Computed values

Compound	Space group	System	Method	Remark	Result	experiment
Ga3AlBP5	R3m	-	BLYP	-	computed smallest direct gap 0.829 eV	-
AlGaN2	P3m1	+2.4% uniaxial strain along [11-20], other dimensions held	HSE06	-	computed smallest direct gap 3.571 eV; hole mass (harmonic mean over directions) 0.656 m_e	-
monoclinic AuIrS₄	P2/m	-	PBE0	-	computed smallest direct gap 2.235 eV	-
monoclinic Al₅InAs₅Sb	Cm	-	B1WC	-	computed smallest direct gap 1.733 eV	-
tetragonal strontium aluminum tantalate	P4/mmm	initially P4/mmm, polymorph 1	HLE17	-	computed smallest direct gap 3.007 eV	-
rhombohedral NiPtSr₂O₆	R3̄	(112̄0)-plane biaxial strain: -0.5%	HSE06	-	computed smallest direct gap 0.899 eV	-
orthorhombic C₈H₁₀	Pbca	(100)-plane biaxial strain: -4.5%	vdW-DF-cx	-	computed smallest direct gap 5.684 eV	-
MgZn2Cl6	C2/m	-	HSE06	-	computed smallest direct gap 6.077 eV	-
Ga2AlPTe3	Cm	on the lattice of Ga2AlPSe3	r2SCAN	doubtful: the gap is so narrow that the bands may be crossed or inverted	computed smallest direct gap 0.359 eV	-
BiAs3Se6	P21/m	+1.5% biaxial strain in the (001) plane	evGW0@r2SCAN	-	computed smallest direct gap 1.143 eV	-
alpha-trizinc diphosphide	P4₂/nmc	(001)-plane biaxial strain: -1%	HSE06	-	computed smallest direct gap 1.176 eV; energy relative to the unstrained cell 1.823 meV/atom; mean in-plane stress, positive in tension -1.264 GPa	unstrained Zn3P2 (P42/nmc): band gap 1.5 eV (300 K, direct)
rhombohedral Cd₃BeTeSe₃	R3m	-	LDA	-	computed smallest direct gap 0.965 eV	-
orthorhombic C₂N₂Te₃	Pnma	under 0.5 GPa pressure	DD-RSH-CAM	-	computed smallest direct gap 2.835 eV	-
Cs3RbK2Bi2	P3m1	-	HSE06	-	computed smallest direct gap 0.518 eV	-
CuAgCdGeSe2Te2	P1	-1% uniaxial strain along [010]	r2SCAN0	-	computed smallest direct gap 1.475 eV	-
orthorhombic monochlorogermane	Cmc2₁	under 1 GPa pressure	HSE06+D3	-	computed smallest direct gap 6.179 eV	-